First-principles data

compound, space group, method, surface energy [J/m²]
(11-20)-oriented Ti3Se4 surface, P6_3/m, DFT-r2SCAN, 0.56